crystal & space group & method & bulk modulus [GPa] \\
\hline
TiAgGa & No. 129 & PBEsol & 121 \\
BaO4Br2 & No. 68 & MACE-MPA-0+D3(BJ) (machine-learned potential) & 24 \\
Ca2Zn3 & Immm & PBEsol & 45 \\
BaBSe3 & No. 1 & SevenNet-0 (machine-learned potential) & 16 \\
Mg2PbS3 & No. 164 & PET-OMAD-S (machine-learned potential) & 67 \\
GdZn2Al2 & No. 139 & PET-OMat-S (machine-learned potential) & 76 \\
LaHgHfSb3 & No. 11 & MACE-MPA-0 (machine-learned potential) & 53 \\
ordered Hg0.6Zn0.4Te & No. 160 & PET-MAD-S 1.6 (machine-learned potential) & 42 \\
Y2BiSbO8 & No. 65 & PET-OMAD-S (machine-learned potential) & 147 \\
Ta4N2PAs & No. 187 & PBEsol & 240 \\
SnGe2SiO8 & No. 65 & PBEsol & 229 \\
RuCuAl & No. 63 & HSE06 & 176 \\